We ran r2SCAN+rVV10 on a polar o-phase (Pca21) Hf$_{0.5}$Zr$_{0.5}$O$_{2}$ (100) film with 6 layers of metal ions and vacuum on both sides (polarization along the c axis, alternating Hf/Zr layers, bare surfaces) (remark: this method missed its lab check) and found that its percentage change from bulk in the separation of cation layers 1 and 2 (labelled from the positively polarised face) is 1.1 %, its percentage change from bulk in the separation of cation layers 2 and 3 (labelled from the positively polarised face) is 0.8 %, its percentage change from bulk in the separation of cation layers 3 and 4 (labelled from the positively polarised face) is 0.5 %, its percentage change from bulk in the separation of cation layers 4 and 5 (labelled from the positively polarised face) is 0.8 % and its percentage change from bulk in the separation of cation layers 5 and 6 (labelled from the positively polarised face) is 1.5 %.
When a substrate-free ZrO$_{2}$ film 5 cation layers thick, cut parallel to the (101) plane of the tetragonal P42/nmc crystal (indexed in a 3.6 × 3.6 × 5.2 Å basis, double-sided H$_{2}$O adsorption, 5 per side per 45 Å² cell) is calculated with r2SCAN+rVV10 (remark: not checked against measurements; some molecules are loosely bound and turn easily; sensitive to the arrangement of H), the interlayer relaxation between cation layers 1 and 2 relative to the bulk (numbered from the surface with the higher vacuum level) is 0.9 %, the interlayer relaxation between cation layers 2 and 3 relative to the bulk (numbered from the surface with the higher vacuum level) is 0.4 %, the interlayer relaxation between cation layers 3 and 4 relative to the bulk (numbered from the surface with the higher vacuum level) is 0.4 % and the interlayer relaxation between cation layers 4 and 5 relative to the bulk (numbered from the surface with the higher vacuum level) is 1.0 %.
When a polar o-phase (Pca21) HfO$_{2}$ (100) film with 7 layers of metal ions and vacuum on both sides (polar axis along c, clean surfaces) is calculated with r2SCAN+rVV10 (remark: this method missed its lab check), the relative change in interlayer spacing from the bulk value for cation layers 1 and 2 (layer 1 at the surface, mean of the two faces) is 1.4 %, the relative change in interlayer spacing from the bulk value for cation layers 2 and 3 (layer 1 at the surface, mean of the two faces) is 0.8 % and the relative change in interlayer spacing from the bulk value for cation layers 3 and 4 (layer 1 at the surface, mean of the two faces) is 0.4 %.